We ran a hydrogen-like model (on r²SCAN+rVV10's band mass) on a H$_{\mathrm{i}}$ center in Sn$_2$PdCdO$_6$ (space group No. 65) (remark: a hydrogen-like estimate) and found that its depth of the hydrogen interstitial donor level below the conduction band edge, from HSE06 is 0.03 eV and its deepest defect transition level measured from the nearer of the VBM and CBM (HSE06) is 0.03 eV. We ran r²SCAN on V$_4$Ba$_7$O$_{17}$ (space group No. 166) and found that its average volume per atom is 18 Å^3/atom. When In$_4$Sr$_5$ (space group No. 62) is calculated with r²SCAN, the E$_f$ is -0.5 eV atom⁻¹. When SrAl2O(BO3)2 (space group P21/m) is calculated with r²SCAN, the E$_f$ is -3.0 eV atom⁻¹.